Calculated properties

Calculations on H3Ge–I bond insertion by SiH(NH2) with CCSD(T) at the basis limit yield a well depth of the reactant complex of 12.55 kJ mol⁻¹, an insertion activation energy ΔE‡ of 34.16 kJ mol⁻¹ and an energy of reaction of -182.84 kJ mol⁻¹.